Simulation summary

r2SCAN meta-GGA gives an isolated Si impurity in tetragonal ZrTiN₂ (space group P4/mmm, No. 123) (remark: it replaces Zr) a solution energy referenced to the solute chemical potential at saturation of 2.42 eV and a volume change of -9.4 Å³ per solute atom.

r2SCAN meta-GGA predicts that a dilute Fe solute in HfCoSi (space group Pnma) (remark: it replaces Co) has a solution energy referenced to the solute chemical potential at saturation of 0.19 eV, a volume change of 0.6 Å³ per solute atom and an impurity magnetic moment of 1.5 μB.

r2SCAN meta-GGA predicts that a dilute Co solute in Ti7SiN8 (space group Fm-3m) (remark: it replaces Si) has a solution energy referenced to the solute chemical potential at saturation of 0.31 eV, a volume change of 2.1 Å³ per solute atom and an impurity magnetic moment of 2.0 μB.

r2SCAN meta-GGA predicts that an isolated Cu impurity in trigonal Ti₃O (space group P3̄1c, No. 163) (remark: it replaces Ti) has a solution energy referenced to the solute chemical potential at saturation of 1.75 eV and a volume change of -1.3 Å³ per solute atom.

r2SCAN meta-GGA predicts that a dilute As solute in Sc5Si3 (space group P63/mcm) (remark: it replaces Si) has a solution energy referenced to the solute chemical potential at saturation of -0.11 eV and a volume change of -0.8 Å³ per solute atom.

r2SCAN meta-GGA predicts that an isolated Cu impurity in orthorhombic Zr₂Ga₃ (space group Fdd2, No. 43) (remark: it replaces Ga) has a solution energy referenced to the solute chemical potential at saturation of 0.38 eV and a volume change of -2.3 Å³ per solute atom.

r2SCAN meta-GGA gives an isolated Al impurity in cubic NbO (niobium(II) oxide) (space group Pm3̄m, No. 221) (remark: it replaces Nb) a solution energy referenced to the solute chemical potential at saturation of 2.47 eV and a volume change of -4.0 Å³ per solute atom.

r2SCAN meta-GGA predicts that an isolated Te impurity in cubic TiW₃ (space group Fm3̄m, No. 225) (remark: it replaces W) has a solution energy referenced to the solute chemical potential at saturation of 2.53 eV and a volume change of 4.8 Å³ per solute atom.